Computed values

Task: estimate the DFT-r2SCAN result for TiSnF$_{6}$ in C2.
Answer: enthalpy of formation -3.20 eV atom⁻¹

Q: What does DFT-r2SCAN give for Na$_{2}$Al$_{4}$O$_{7}$ in P$\bar{3}$?
A: The enthalpy of formation is -2.96 eV atom⁻¹.

Task: estimate the DFT-r2SCAN result for Ni$_{9}$In$_{7}$Ga$_{2}$ in P$\bar{6}$2m.
Answer: enthalpy of formation -0.25 eV atom⁻¹

Q: What does r2SCAN+rVV10 give for SnCl2 in P-3m1?
A: The enthalpy of formation is -1.12 eV atom⁻¹.
In the lab, SnCl2 (Pnma) shows a formation enthalpy of -325.1 kJ/mol (298 K).

Task: estimate the r2SCAN+rVV10 result for Mg$_{4}$Se$_{3}$S in R3m.
Answer: enthalpy of formation -1.51 eV atom⁻¹

Task: estimate the DFT-r2SCAN result for Zr3TaO3NS4 in C2/m.
Answer: enthalpy of formation -2.30 eV atom⁻¹

Task: estimate the DFT-r2SCAN result for Pt$_{2}$AlSi$_{3}$ in P$\bar{4}$m2.
Answer: enthalpy of formation -0.64 eV atom⁻¹

Task: estimate the r2SCAN+rVV10 result for CuGeAsTe in R3m.
Answer: enthalpy of formation -0.04 eV atom⁻¹

Task: estimate the r2SCAN+rVV10 result for Ti2InO in P63/mmc.
Answer: enthalpy of formation -1.48 eV atom⁻¹

Q: What does HSE06+D3 give for GeS$_{2}$ in Ibam?
A: The enthalpy of formation is -0.36 eV atom⁻¹.
Measurements on GeS2 (phase not stated) find a formation enthalpy of -125.4 kJ/mol (298 K).

Q: What does DFT-HSE06 give for TlPbZrTaO6 in Aem2?
A: The enthalpy of formation is -2.41 eV atom⁻¹.

Q: What does r2SCAN+U give for BaMnFeF$_{7}$ in P2$_{1}$/c?
A: The enthalpy of formation is -3.25 eV atom⁻¹.

Task: estimate the DFT-r2SCAN result for SrIr$_{2}$O$_{7}$ in Imma.
Answer: enthalpy of formation -1.20 eV atom⁻¹

Task: estimate the r2SCAN+rVV10 result for YScO2(O2) in Cm.
Answer: enthalpy of formation -3.22 eV atom⁻¹

Task: estimate the DFT-r2SCAN result for Tc9Ni in Amm2.
Answer: enthalpy of formation -0.02 eV atom⁻¹

Q: What does r2SCAN+rVV10 give for B8 BeSe?
A: The enthalpy of formation is -0.40 eV atom⁻¹.